interface of GaSb with Hg$_{0.4375}$Cd$_{0.5625}$S$_{0.6875}$Te$_{0.3125}$, coherently strained to (110)-oriented InAs by HSE06 with spin–orbit coupling → valence-band offset (first layer minus the second layer) 0.928 eV, theoretical bandgap of the first layer 0.619 eV, theoretical bandgap of the second layer 0.657 eV